First-principles data

r²SCAN predicts that Ni2CuGe3 (Cmmm) has a K0 of 133 GPa.